DFT results

| crystal | case | method | result |
|---|---|---|---|
| B1 MgO | magnesium-site mercury, charge +1, spin 1/2, about D4h symmetry | r2SCAN on HSE06 geometries | spin population summed over all Hg atoms 0.23 electrons; spin population summed over all Mg atoms 0.00 electrons; spin population summed over all O atoms 0.77 electrons |
| cassiterite (SnO2) | tin-site mercury, charge 0, spin 1, about D2h symmetry | HSE | spin population summed over all Hg atoms 0.44 electrons; spin population summed over all O atoms 1.57 electrons; spin population summed over all Sn atoms -0.01 electrons |